TaTe4I (space group #2) by r2SCAN+D3(BJ) => theoretical band gap 0.5 eV
Al5Cu4Ni(101) slab (space group #123), 11.6 Å slab by LDA => theoretical band gap 0.0 eV